When boron at a Σ5 coincidence-site-lattice symmetric tilt boundary in fcc Cu, (210) plane and [001] tilt axis (solute coverage of 1.17 nm⁻²) is calculated with RPBE (remark: the same calculation in r2SCAN missed its lab check), the segregation energy from its most stable site in bulk Cu (negative if bound) (most stable site) is -1.25 eV. When S diffusion along the coincidence interface of Cu(111) with β-Si3N4(0001) (9:1 heterointerface supercell, azimuthal angle 0°, misfit strain of -0.3% and -0.3% accommodated in Si₃N₄) is calculated with RPBE (remark: the same calculation in r2SCAN missed its lab check; an idealized interface), the segregation energy from its most stable site in bulk Cu (negative if bound) is -1.06 eV.